When the band of the bend of OH bonded to Si (mixed with the Si-O stretch of OH bonded to Si; motion of the slab's own bonds; the higher in wavenumber of 2 such; 2 modes per cell) at the reacting site before the step O-SiMe3* + Sn(NMe2)4 → O-Sn(NMe2)3* + SiMe3(NMe2) (earlier: SiMe3(NMe2) binds at O-H and loses NMe2 as HNMe2) on low-cristobalite SiO<sub>2</sub>(101) (single-silanol coverage: 4.9 nm⁻²) (cell covering 1.6 square nanometres) is calculated with rev-vdW-DF2 (remark: not checked against measurements), the IR intensity per cell with the field normal to the surface is 10 km/mol.